{"formula": "HfO2:(Y,Mo) in the polar Pca2₁ phase, on 6.25% and 3.12% of cation sites respectively", "case": "stress-free, one quasi-random Hf29Y2MoO64 cell, uniform polarization reversal with the polar and spacer layers swapping roles", "xc": "r2SCAN+rVV10", "remark": "this method missed its lab check; another path to the same state is lower; real films switch at far lower fields", "intrinsic coercive field for forward switching, from the steepest slope of the energy path [MV/cm]": 14.2, "intrinsic coercive field from the maximum slope of the switching path, backward [MV/cm]": 14.3}
{"formula": "HfO2:Tb (Pca2₁, 12.5% cation-site substitution, 3.12% of O sites vacant for charge balance)", "case": "stress-free, one quasi-random Hf28Tb4O62 cell, uniform polarization reversal through the tetragonal structure", "xc": "r2SCAN+rVV10", "remark": "this method missed its lab check; real films switch at far lower fields", "intrinsic coercive field for forward switching, from the steepest slope of the energy path [MV/cm]": 9.7, "intrinsic coercive field from the maximum slope of the switching path, backward [MV/cm]": 2.2}
{"formula": "polar orthorhombic (Pca21) ZrO2 with Al on 6.25% of the cation sites and Ta on 6.25% of the cation sites", "case": "(001) film at -2% biaxial strain, one quasi-random Zr28Al2Ta2O64 cell, uniform polarization reversal through the tetragonal structure", "xc": "LDA", "remark": "the same calculation in r2SCAN+rVV10 missed its lab check; real films switch at far lower fields", "intrinsic coercive field for forward switching, from the steepest slope of the energy path [MV/cm]": 8.6, "intrinsic coercive field from the maximum slope of the switching path, backward [MV/cm]": 10.3}
{"formula": "substoichiometric polar Pca2_1 ZrO2 with uncompensated oxygen vacancies occupying 3.12% of the O sublattice", "case": "(111) film at -2% biaxial strain, Zr32O62 cell, uniform polarization reversal with oxygen crossing the cation planes, through Pbcm", "xc": "LDA", "remark": "the same calculation in r2SCAN+rVV10 missed its lab check; real films switch at far lower fields", "intrinsic coercive field for forward switching, from the steepest slope of the energy path [MV/cm]": 11.0, "intrinsic coercive field from the maximum slope of the switching path, backward [MV/cm]": 11.3}
{"formula": "ZrO2:La (Pca2₁, 6.25% cation-site substitution, 1.56% of O sites vacant for charge balance)", "case": "(111) film at -1% biaxial strain, one quasi-random Zr30La2O63 cell, uniform polarization reversal through the tetragonal structure", "xc": "r2SCAN+rVV10", "remark": "this method missed its lab check; real films switch at far lower fields", "intrinsic coercive field for forward switching, from the steepest slope of the energy path [MV/cm]": 8.7, "intrinsic coercive field from the maximum slope of the switching path, backward [MV/cm]": 2.8}
{"formula": "polar Pca2₁ phase of HfO2 with 3.12 cat.% La and H on 1.56% of anion sites", "case": "stress-free, one quasi-random Hf31LaO63H cell, uniform polarization reversal with oxygen crossing the cation planes, through Pbcm", "xc": "LDA", "remark": "the same calculation in r2SCAN+rVV10 missed its lab check; real films switch at far lower fields", "intrinsic coercive field for forward switching, from the steepest slope of the energy path [MV/cm]": 18.1, "intrinsic coercive field from the maximum slope of the switching path, backward [MV/cm]": 18.2}
{"formula": "polar orthorhombic (Pca21) Hf0.25Zr0.75O2 with Ti on 3.12% of the cation sites", "case": "stress-free, one quasi-random Zr24Hf7TiO64 cell, uniform polarization reversal with oxygen crossing the cation planes, through Pbcm", "xc": "r2SCAN+rVV10", "remark": "this method missed its lab check; real films switch at far lower fields", "intrinsic coercive field for forward switching, from the steepest slope of the energy path [MV/cm]": 13.9, "intrinsic coercive field from the maximum slope of the switching path, backward [MV/cm]": 13.8}
{"formula": "Hf0.5Zr0.5O2:Lu (Pca2₁, 6.25% cation-site substitution, 1.56% of O sites vacant for charge balance)", "case": "(001) film at -2% biaxial strain, one quasi-random Hf15Zr15Lu2O63 cell, uniform polarization reversal with the polar and spacer layers swapping roles", "xc": "LDA", "remark": "the same calculation in r2SCAN+rVV10 missed its lab check; real films switch at far lower fields", "intrinsic coercive field for forward switching, from the steepest slope of the energy path [MV/cm]": 9.5, "intrinsic coercive field from the maximum slope of the switching path, backward [MV/cm]": 8.3}
{"formula": "Hf0.25Zr0.75O2:Y (Pca2₁, 12.5% cation-site substitution, 3.12% of O sites vacant for charge balance)", "case": "stress-free, one quasi-random Zr21Hf7Y4O62 cell, uniform polarization reversal through the tetragonal structure", "xc": "LDA", "remark": "the same calculation in r2SCAN+rVV10 missed its lab check; a more distorted form of the stress-free polar phase is lower; real films switch at far lower fields", "intrinsic coercive field for forward switching, from the steepest slope of the energy path [MV/cm]": 6.4, "intrinsic coercive field from the maximum slope of the switching path, backward [MV/cm]": 8.1}
{"formula": "wurtzite AlN co-doped with Zn (16.7% of cation sites) and Zr (16.7% of cation sites)", "case": "(0001) film at +3% biaxial strain, one quasi-random Al32Zn8Zr8N48 cell, uniform polarization reversal through the layered hexagonal structure", "xc": "r2SCAN+rVV10", "remark": "this method missed its lab check; real films switch at far lower fields", "intrinsic coercive field for forward switching, from the steepest slope of the energy path [MV/cm]": 16.6, "intrinsic coercive field from the maximum slope of the switching path, backward [MV/cm]": 15.8}
{"formula": "wurtzite AlN with Ca on 16.7% of the cation sites and Ti on 16.7% of the cation sites", "case": "(0001) film at +3% biaxial strain, one quasi-random Al32Ca8Ti8N48 cell, uniform polarization reversal through the layered hexagonal structure", "xc": "r2SCAN", "remark": "the same calculation in r2SCAN+rVV10 missed its lab check; real films switch at far lower fields", "intrinsic coercive field for forward switching, from the steepest slope of the energy path [MV/cm]": 19.5, "intrinsic coercive field from the maximum slope of the switching path, backward [MV/cm]": 17.5}
{"formula": "cation-substituted wurtzite AlN with 25 Mg and 25 Hf atoms per 100 cation sites and the dopants filling neighboring c-plane layers one at a time", "case": "stress-free, Al24Mg12Hf12N48 cell, uniform polarization reversal through the layered hexagonal structure", "xc": "LDA", "remark": "the same calculation in r2SCAN+rVV10 missed its lab check; real films switch at far lower fields", "intrinsic coercive field for forward switching, from the steepest slope of the energy path [MV/cm]": 9.2, "intrinsic coercive field from the maximum slope of the switching path, backward [MV/cm]": 9.2}
{"formula": "wurtzite Al0.67Sc0.33N with Zn on 2.08% of the cation sites and Ti on 2.08% of the cation sites", "case": "stress-free, one quasi-random Al30Sc16TiZnN48 cell, uniform polarization reversal through the layered hexagonal structure", "xc": "r2SCAN+rVV10", "remark": "this method missed its lab check; real films switch at far lower fields", "intrinsic coercive field for forward switching, from the steepest slope of the energy path [MV/cm]": 11.1, "intrinsic coercive field from the maximum slope of the switching path, backward [MV/cm]": 10.2}
{"formula": "HfO2:La (Pca2₁, 6.25% cation-site substitution, 1.56% of O sites vacant for charge balance)", "case": "(001) film at -1% biaxial strain, one quasi-random Hf30La2O63 cell, uniform polarization reversal with the polar and spacer layers swapping roles", "xc": "r2SCAN", "remark": "the same calculation in r2SCAN+rVV10 missed its lab check; real films switch at far lower fields", "intrinsic coercive field for forward switching, from the steepest slope of the energy path [MV/cm]": 14.5, "intrinsic coercive field from the maximum slope of the switching path, backward [MV/cm]": 7.9}